Mo5W4Ta in P4/mmm, (101) facet, 9.3 Å thick film
functional: PBEsol
remark: doubtful
density of states within about 0.2 eV of the Fermi energy: 0.788 states/eV per atom

Mg6MnGa2, (10-10) film, about 14 Å thick (on the ordered crystal's own axes)
functional: HSE06
remark: not the ground state
density of states within about 0.2 eV of the Fermi energy: 0.408 states/eV per atom
spin polarization near the Fermi level: -3.82 %
maximum local spin moment: 4.356 μB

Pt2Fe in I4/mmm
functional: PBEsol+SOC
density of states within about 0.2 eV of the Fermi energy: 0.792 states/eV per atom
maximum local spin moment: 2.876 μB
largest single-atom μ_orb (magnitude): 0.058 μB

Sn2Sc2Mg in P4/mbm
functional: OFR2
density of states within about 0.2 eV of the Fermi energy: 0.401 states/eV per atom

Cu3Zr in P63/mmc
functional: r2SCAN
density of states within about 0.2 eV of the Fermi energy: 0.693 states/eV per atom

SnPdAu2 in I-4m2
functional: PBEsol
density of states within about 0.2 eV of the Fermi energy: 0.456 states/eV per atom
Fermi-surface average of v_F: 6.873 10⁵ m/s
Voigt–Reuss–Hill shear modulus: 19.03 GPa
Young's modulus (Voigt–Reuss–Hill average): 54.70 GPa
C11: 159.4 GPa
C12: 139.5 GPa

Ag3Mg in P63/mmc, (0001) facet, 9.5 Å thick film
functional: PBEsol
remark: doubtful
density of states within about 0.2 eV of the Fermi energy: 0.345 states/eV per atom

AgAuSr in P-6m2, (11-20) facet, 7.1 Å thick film
functional: HSE06
density of states within about 0.2 eV of the Fermi energy: 0.245 states/eV per atom

ZnPdRhMg in F-43m, (110) facet, 6.4 Å thick film
functional: r2SCAN
density of states within about 0.2 eV of the Fermi energy: 0.383 states/eV per atom

GaCuGe in F-43m, (110) facet, 4.1 Å thick film
functional: PBEsol
remark: doubtful
density of states within about 0.2 eV of the Fermi energy: 0.451 states/eV per atom

AuRh2Hf2 in P4/mbm, (101) facet, 10.3 Å thick film
functional: r2SCAN
remark: doubtful
density of states within about 0.2 eV of the Fermi energy: 0.587 states/eV per atom

RhPt5 in Cmmm, (100) surface, 9.7 Å film
functional: HSE06
density of states within about 0.2 eV of the Fermi energy: 1.139 states/eV per atom

CuRhMg4 in I422, (100) facet, 12.6 Å thick film
functional: r2SCAN
density of states within about 0.2 eV of the Fermi energy: 0.419 states/eV per atom

ZnNi2Y in Pmma, (001) facet, 19.6 Å thick film
functional: r2SCAN+rVV10
density of states within about 0.2 eV of the Fermi energy: 0.639 states/eV per atom

MoNb2 in I4/mmm
functional: LDA
density of states within about 0.2 eV of the Fermi energy: 0.906 states/eV per atom
Fermi-surface average of v_F: 5.295 10⁵ m/s

Ru3Nb2Ti in P4/mmm
functional: PBEsol
density of states within about 0.2 eV of the Fermi energy: 0.957 states/eV per atom

CoRuLaB2 in I-4m2
functional: BLYP
density of states within about 0.2 eV of the Fermi energy: 0.332 states/eV per atom

BiSc2O in P4/nmm
functional: r2SCAN
density of states within about 0.2 eV of the Fermi energy: 0.444 states/eV per atom

Ir3Cr in Pm-3m, (111) facet, 6.5 Å thick film
functional: PBEsol
remark: doubtful
density of states within about 0.2 eV of the Fermi energy: 1.105 states/eV per atom
maximum local spin moment: 1.890 μB

Ni3Ge in Pmmn, (001) facet, 8.6 Å thick film
functional: LDA
density of states within about 0.2 eV of the Fermi energy: 1.004 states/eV per atom

Zn6Pt3Sr2 in P-62m, (10-10) facet, 6.7 Å thick film
functional: PBEsol
remark: doubtful
density of states within about 0.2 eV of the Fermi energy: 0.432 states/eV per atom

CoFe6 in R-3, (11-20) facet, 5.2 Å thick film
functional: r2SCAN
density of states within about 0.2 eV of the Fermi energy: 0.774 states/eV per atom
spin polarization near the Fermi level: -66.88 %
maximum local spin moment: 3.010 μB

WTi4Ge3 in I4/mcm, (101) facet, 9.0 Å thick film
functional: r2SCAN
density of states within about 0.2 eV of the Fermi energy: 0.866 states/eV per atom

MgPt5Zn4 in P4/mmm, (110) surface, 8.1 Å film
functional: HSE06
density of states within about 0.2 eV of the Fermi energy: 0.247 states/eV per atom